Calculated properties

low-density non-crystalline InGaZnO₄ (mass density 5.53 g/cm³), O atom (bonded to 2 In and 1 Ga; 3.20 Å from the defect) at an O vacancy (charge 0; the missing O was bonded to 2 In, 1 Ga and 1 Zn; nearest metals Zn at 1.5 Å, Ga at 1.6 Å, In at 2.3 Å, In at 2.6 Å and Zn at 3.8 Å) / r2SCAN (remark: not checked against measurements; a learned potential made the glass; with the core hole its sign may differ) / initial-state O 1s binding-energy shift (relative to its element's mean in the defect-free film): -0.09 eV / initial-state O 1s binding-energy shift (relative to the same atom without the defect): 0.02 eV